DFT results

- La3Ni2PtSn3 (space group P-62m): DFT-r2SCAN reflectivity for light of wavelength 450 nm 55 %, reflectivity for light of wavelength 550 nm 52 %, reflectivity for light of wavelength 633 nm 55 %, reflectivity for light of wavelength 650 nm 55 %
- Ag5Sn2 (space group C2/c): DFT-r2SCAN DOS at the Fermi level (SOC included) 0.28 per eV per atom
- ScTaIr6 (space group P4/mmm): DFT-r2SCAN Sc 3d partial density of states at the Fermi level per eV per Sc atom 0.30, Ta 5d partial density of states at the Fermi level per eV per Ta atom 0.37, Ir 5d partial density of states at the Fermi level per eV per Ir atom 0.69
- TaPd2Au2 (space group C2/m): DFT-r2SCAN ħω_p (intraband, unscreened) 3.70 eV, minimum principal-axis bare plasma energy ħω_p,min 3.34 eV, ħω of the lowest plasmon 21.81 eV, solar energy absorption of an opaque layer 45 %, VLT (10 nm film) 17 %, width of the energy range where the principal components of Re ε differ in sign 0.00 eV
- MgMoRh6 (space group P4/mmm): DFT-r2SCAN bulk resistivity times mean free path along the axis where the product is largest 9.23 ×10⁻¹⁶ Ω m²
- La3Se5 (space group P63/mcm): r2SCAN+rVV10 ε2^inter(0.5 eV) 0.00, ε2^inter(0.75 eV) 0.00, ε2^inter(1 eV) 0.01, ε2^inter(1.25 eV) 0.16, ε2^inter(1.5 eV) 0.25, ε2^inter(2 eV) 0.68
- AuSbSe (space group Pm): DFT-r2SCAN optical absorption per unit volume of a small spherical particle in water between 400 and 700 nm 12 μm²/μm³, optical absorption per unit volume of a small spherical particle in water between 700 and 1350 nm 3.3 μm²/μm³
- C12H10Cl2HgN4O2 (space group P2/c): r2SCAN+rVV10 stiffness matrix element C11 38.9 GPa, stiffness matrix element C12 7.9 GPa, stiffness matrix element C13 16.4 GPa, stiffness matrix element C22 32.1 GPa, stiffness matrix element C23 12.2 GPa, stiffness matrix element C33 22.9 GPa